DFT results

Calculations on clean beta-phase Si3N4(0001) substrate after C2H6 adsorption (coverage 0.67 per nm², reacted: split into C2H5 (on Si) and H (on N), 1 C-H bond opened) with r²SCAN+rVV10 (remark: not checked against measurements; the surface is metastable, as it has a lower form; other products may be lower) yield a reactive adsorption energy relative to the gas-phase molecule (negative = exothermic) of -2.04 eV.
With rev-vdW-DF2, we obtain for the reaction Ru(Me-amd)2(CO)2* → Ru(CH3NC(CH3)NCH2)(Me-amd)(CO)2* + H* on Ru(0001) precovered with 1.9 Me-amd per nm² (1.59 nm² cell, Me-amd: N,N'-dimethylacetamidinate) a transition-state C–H bond length for the bond being broken of 1.50 Å, an imaginary frequency of the transition state (magnitude, rigid slab) of 878 cm-1, a q_Bader(ads) at the TS of -1.32 e and a change in forward activation energy on including zero-point energy of -0.14 eV.
With HSE, we obtain for a Ta–Cl defect pair (TaZr–ClO) in monoclinic zirconium dioxide (charge -1, spin 1/2, on the O site with 3 Zr at a mean 2.09 Å, about C1 symmetry, nucleus: O with 3 Zr at 2.12 to 2.18 Å and 1 Ta at 2.19 Å, 2.19 Å from the atom with the most spin) (remark: this charge is never the stable one) a ¹⁷O A-tensor eigenvalue of smallest magnitude of 2.16 MHz, an intermediate-magnitude principal value of the ¹⁷O hyperfine tensor of 5.05 MHz, an oxygen-17 hyperfine interaction tensor eigenvalue farthest from zero of -13.4 MHz and a core contribution to the ¹⁷O Fermi contact term of 3.27 MHz.
Calculations on Au diffusion by exchange with a vacancy in Mo2C (dimolybdenum carbide) [#60] (on Mo's site, paired with a vacancy of Mo, axes a < c < b) with PBEsol on r²SCAN geometries (remark: not checked against measurements) yield a binding energy of the solute–vacancy pair (positive values mean binding) of 0.54 eV.